Within HSE06, La2GaTe(11-20) in R-3m (8.6-Å-thick slab) is found to have a computed energy gap of 0.00 eV.
CoPt2Ni4(110) in C2/m (10.0-Å-thick slab) was studied in HISS, where its computed energy gap equals 0.00 eV.
Within HSE06+D3(BJ), MoVS3Se in Cm is found to have a computed energy gap of 0.00 eV.
Zr6MoRh in I4/mmm was studied in HISS, where its computed energy gap equals 0.00 eV.